Q: What does r2SCAN+U shifted to the HSE06 gap give for Cr₂MnCsO₈ (P1̄, no. 2)?
A: The refractive index at 589 nm (at 14° from c) is 2.11, the refractive index at 589 nm (at 50° from a) is 2.15 and the refractive index at 589 nm (at 19° from b) is 2.18.

Q: What does r2SCAN meta-GGA give for InP₄N₇ (Pmn2₁, no. 31)?
A: The electron effective mass is 0.92 m_e.

Task: estimate the r2SCAN meta-GGA result for Mg₃Ce (Fm3̄m, no. 225).
Answer: bulk modulus 37 GPa

Task: estimate the r2SCAN meta-GGA result for PuNaS₂ (R3̄m, no. 166).
Answer: magnetisation 0.61 T